We ran DFT-LDA on monoclinic Ti2S2SeTe in Cm, No. 8 (at 1 GPa) and found that its density of states within about 0.2 eV of the Fermi level is 0.327 states/eV per atom.
When monoclinic HfSbTe4 in P2/m, No. 10 is calculated with r²SCAN+D3(BJ), the volume is 32.1 Å³ per atom.